Calculated properties

bilayer of α-In2Se3-type Al2Se3 (fourfold side down) midway between AbBcA BaAcB and AbBcA CbBaC stacking, sites lettered from the bottom, anions in capitals; optB86b-vdW (remark: not checked against measurements; rough, as the gap is nearly or fully closed; sensitive to the choice of valence shells); ΔE vs. AbBcA BaAcB stacking 15.63 meV per unit cell; vdW gap d_vdW (atomic plane to atomic plane) 3.373 Å